Simulation summary

Mg$_{2}$ZnCl$_{6}$ (C2/m), +1% equibiaxial strain in (100); SevenNet-0+D3(BJ) (machine-learned potential); E$_{strain}$: 0.615 meV per atom; ⟨σ$_{∥}$⟩ (tension positive): 0.429 GPa
PdNi$_{3}$GeSi$_{3}$ (Pm); LAK (remark: doubtful: it includes the strain energy of another functional's geometry); formation energy: -0.3 eV/atom
TiLi$_{2}$Al (Fm$\bar{3}$m); BLYP; volume per atom: 15 Å^3/atom
ordered Ta$_{0.2}$Nb$_{0.8}$N (Cm), -1.5% equibiaxial strain in (001); rev-vdW-DF2; density of states within about 0.2 eV of the Fermi energy: 0.109 states/eV per atom